{"formula": "rhodium aluminide", "sg": "Pm-3m", "case": "bound Ar–vacancy pair, with the vacancy on the Rh site,, Ar with 8 Al and 6 Rh neighbors", "xc": "DFT-r2SCAN", "closest Ar-Al contact [Å]": 2.68, "closest Ar-Rh contact [Å]": 3.06, "Ar–vacancy distance (vacancy on the nearest ideal Rh site) [Å]": 0.00}